Simulation summary

Calculations on Ce-substituted beta-Ga2O3 (C2/m, Ga-site fraction 2.5%, dopant concentration 9.5×10²⁰ cm⁻³) (ordered array of neutral impurities, 6 nearest-neighbor O, pure host's r2SCAN lattice, spin-orbit coupling neglected) with LAK on r2SCAN geometries (remark: the same calculation in HSE06 missed its lab check; dopant states pin the Fermi level, so the carrier count is an estimate) yield an optical effective mass along a (undoped host with as many electrons in rigid bands) of 0.344 m_e, an optical effective mass along b (undoped host with as many electrons in rigid bands) of 0.341 m_e and an optical effective mass normal to a and b (undoped host with as many electrons in rigid bands) of 0.332 m_e.